Simulation summary

Formula & Case & Functional & Remark & Electrostatic potential step ΔV at path length s = 1.92 Å (upper minus lower vacuum) [V] \\
\hline
monolayer Ga₂S₃ in the α-In₂Se₃ structure & at -2% biaxial strain, uniform polarization reversal at fixed lattice, starting with the fourfold metal below and sixfold above, s is the path length over all atoms & r2SCAN+rVV10 & not checked against measurements & 0.00 \\